{"formula": "O diffusion along the Σ17 (410)[001] symmetric tilt grain boundary in fcc Cu", "xc": "PBEsol", "remark": "the same calculation in r2SCAN missed its lab check", "segregation energy from its most stable site in bulk Cu (negative if bound) [eV]": -1.28}